First-principles data

* AuPt₄CrP (P4/mmm, no. 123): PET-OMat-S (machine-learned potential) energy of formation -0.26 eV/atom
* NaHSe (Ama2, no. 40): rev-vdW-DF2 energy of formation -0.57 eV/atom; vs experiment: NaHSe (II, R-3m): formation enthalpy -0.402 eV/atom